First-principles data

- RuSc$_{3}$ (Pnma): r²SCAN principal component of the electric field gradient at the ruthenium site 7.50 ×10²¹ V/m², η$_{Q}$(Ru) 0.36, Ru quadrupolar coupling magnitude 83.4 MHz, highest pure quadrupole resonance frequency of ruthenium 24.4 MHz
- MgGa2Al2 (I4/mmm): r²SCAN principal component of the electric field gradient at the magnesium site -0.02 ×10²¹ V/m², principal component of the electric field gradient at the gallium site -2.68 ×10²¹ V/m², η$_{Q}$(Ga) 0.00, Ga quadrupolar coupling magnitude 11.1 MHz, highest pure quadrupole resonance frequency of gallium 5.54 MHz, principal component of the electric field gradient at the aluminum site -0.32 ×10²¹ V/m²
- Al$_{3}$TiY$_{2}$ (R$\bar{3}$m): r²SCAN principal component of the electric field gradient at the aluminum site -3.00 ×10²¹ V/m², η$_{Q}$(Al) 0.03, Al quadrupolar coupling magnitude 10.6 MHz, highest pure quadrupole resonance frequency of aluminum 3.19 MHz
- BaZn2Ga2 (I4/mmm): r²SCAN principal component of the electric field gradient at the barium site 4.14 ×10²¹ V/m², η$_{Q}$(Ba) 0.00, Ba quadrupolar coupling magnitude 23.7 MHz, highest pure quadrupole resonance frequency of barium 11.8 MHz, principal component of the electric field gradient at the zinc site -1.92 ×10²¹ V/m², η$_{Q}$(Zn) 0.00
- Al$_{3}$AuCa (I4mm): r²SCAN principal component of the electric field gradient at the calcium site 1.85 ×10²¹ V/m², η$_{Q}$(Ca) 0.00, Ca quadrupolar coupling magnitude 1.83 MHz, highest pure quadrupole resonance frequency of calcium 0.392 MHz
- Fe$_{2}$Sm$_{2}$O$_{3}$Se$_{2}$ (I4/mmm): r²SCAN principal component of the electric field gradient at the iron site 7.46 ×10²¹ V/m², η$_{Q}$(Fe) 0.46, principal component of the electric field gradient at the selenium site -2.78 ×10²¹ V/m², η$_{Q}$(Se) 0.00
- SrCaLa2Ru (P4/mmm): r²SCAN principal component of the electric field gradient at the strontium site -0.42 ×10²¹ V/m², η$_{Q}$(Sr) 0.00, Sr quadrupolar coupling magnitude 3.07 MHz, highest pure quadrupole resonance frequency of strontium 0.511 MHz, principal component of the electric field gradient at the calcium site -5.58 ×10²¹ V/m², η$_{Q}$(Ca) 0.00
- Rh$_{2}$MgNa$_{2}$O$_{6}$ (C2/m): r²SCAN principal component of the electric field gradient at the sodium site -1.01 ×10²¹ V/m², η$_{Q}$(Na) 0.06, Na quadrupolar coupling magnitude 2.55 MHz, highest pure quadrupole resonance frequency of sodium 1.28 MHz, principal component of the electric field gradient at the magnesium site -0.61 ×10²¹ V/m², η$_{Q}$(Mg) 0.59
- InCr$_{4}$GeN$_{2}$ (P$\bar{6}$m2): r²SCAN principal component of the electric field gradient at the indium site -19.4 ×10²¹ V/m², η$_{Q}$(In) 0.00, In quadrupolar coupling magnitude 363 MHz, highest pure quadrupole resonance frequency of indium 60.4 MHz, principal component of the electric field gradient at the germanium site -15.4 ×10²¹ V/m², η$_{Q}$(Ge) 0.00
- SrLaS2F (P4/nmm, #129): r²SCAN principal component of the electric field gradient at the strontium site 3.63 ×10²¹ V/m², η$_{Q}$(Sr) 0.00, Sr quadrupolar coupling magnitude 26.8 MHz, highest pure quadrupole resonance frequency of strontium 4.46 MHz, principal component of the electric field gradient at the lanthanum site -9.45 ×10²¹ V/m², η$_{Q}$(La) 0.00
- Pd2PtBi4 (R-3m): r²SCAN principal component of the electric field gradient at the palladium site -3.82 ×10²¹ V/m², η$_{Q}$(Pd) 0.00, Pd quadrupolar coupling magnitude 61.0 MHz, highest pure quadrupole resonance frequency of palladium 18.3 MHz
- VPbO$_{3}$Cl (Pnma): r2SCAN+rVV10 principal component of the electric field gradient at the chlorine site -3.80 ×10²¹ V/m², η$_{Q}$(Cl) 0.74, Cl quadrupolar coupling magnitude 7.52 MHz, highest pure quadrupole resonance frequency of chlorine 4.09 MHz
- Sn$_{2}$PtY (P4/nmm): r²SCAN principal component of the electric field gradient at the yttrium site 2.85 ×10²¹ V/m², η$_{Q}$(Y) 0.00
- Y2AlF9 (P-3m1): r²SCAN principal component of the electric field gradient at the yttrium site -1.36 ×10²¹ V/m², η$_{Q}$(Y) 0.00, principal component of the electric field gradient at the aluminum site 0.13 ×10²¹ V/m², η$_{Q}$(Al) 0.00, Al quadrupolar coupling magnitude 0.461 MHz, highest pure quadrupole resonance frequency of aluminum 0.138 MHz
- YZrSi2 (Pmc21): r²SCAN principal component of the electric field gradient at the yttrium site 1.03 ×10²¹ V/m², η$_{Q}$(Y) 0.53, principal component of the electric field gradient at the zirconium site -1.38 ×10²¹ V/m², η$_{Q}$(Zr) 0.83, Zr quadrupolar coupling magnitude 5.86 MHz, highest pure quadrupole resonance frequency of zirconium 1.59 MHz
- Sr2Pb (Pnma): r²SCAN principal component of the electric field gradient at the lead site 3.72 ×10²¹ V/m², η$_{Q}$(Pb) 0.72
- Al$_{2}$InY$_{8}$ (Immm): r²SCAN principal component of the electric field gradient at the indium site -3.56 ×10²¹ V/m², η$_{Q}$(In) 0.07, In quadrupolar coupling magnitude 66.4 MHz, highest pure quadrupole resonance frequency of indium 11.1 MHz, principal component of the electric field gradient at the aluminum site 1.59 ×10²¹ V/m², η$_{Q}$(Al) 0.88
- Zn$_{2}$Pt$_{3}$Rh$_{3}$ (Pmmm): r²SCAN principal component of the electric field gradient at the zinc site -0.22 ×10²¹ V/m², η$_{Q}$(Zn) 0.94, Zn quadrupolar coupling magnitude 0.650 MHz, highest pure quadrupole resonance frequency of zinc 0.174 MHz
- CaTa$_{2}$O$_{6}$ (calcium metatantalate) (Pnma): r²SCAN principal component of the electric field gradient at the calcium site 1.87 ×10²¹ V/m², η$_{Q}$(Ca) 0.20, Ca quadrupolar coupling magnitude 1.85 MHz, highest pure quadrupole resonance frequency of calcium 0.394 MHz, principal component of the electric field gradient at the tantalum site 9.96 ×10²¹ V/m², η$_{Q}$(Ta) 0.93
- TaEu$_{2}$CeO$_{6}$ (P2$_{1}$/c): r2SCAN+U principal component of the electric field gradient at the europium site -12.4 ×10²¹ V/m², η$_{Q}$(Eu) 0.55, Eu quadrupolar coupling magnitude 270 MHz, highest pure quadrupole resonance frequency of europium 76.9 MHz, principal component of the electric field gradient at the tantalum site -5.44 ×10²¹ V/m², η$_{Q}$(Ta) 0.99
- Cd(C$_{4}$H$_{3}$N$_{2}$Cl)$_{2}$(SCN)$_{2}$ (P$\bar{1}$): r2SCAN+rVV10 principal component of the electric field gradient at the cadmium site -5.62 ×10²¹ V/m², η$_{Q}$(Cd) 0.87, principal component of the electric field gradient at the sulfur site 20.8 ×10²¹ V/m², η$_{Q}$(S) 0.23, S quadrupolar coupling magnitude 34.9 MHz, highest pure quadrupole resonance frequency of sulfur 17.6 MHz
- In$_{2}$Mg$_{7}$Ba$_{3}$ (P2/m): r²SCAN principal component of the electric field gradient at the indium site 5.67 ×10²¹ V/m², η$_{Q}$(In) 0.24, In quadrupolar coupling magnitude 106 MHz, highest pure quadrupole resonance frequency of indium 17.6 MHz
- K$_{2}$Sb$_{4}$S$_{7}$ (C2/c): r2SCAN+rVV10 principal component of the electric field gradient at the potassium site 1.92 ×10²¹ V/m², η$_{Q}$(K) 0.46, K quadrupolar coupling magnitude 2.80 MHz, highest pure quadrupole resonance frequency of potassium 1.45 MHz
- PtRuYSi$_{2}$ (I$\bar{4}$m2): r²SCAN principal component of the electric field gradient at the yttrium site -3.15 ×10²¹ V/m², η$_{Q}$(Y) 0.00, principal component of the electric field gradient at the ruthenium site -3.51 ×10²¹ V/m², η$_{Q}$(Ru) 0.00, Ru quadrupolar coupling magnitude 39.0 MHz, highest pure quadrupole resonance frequency of ruthenium 11.7 MHz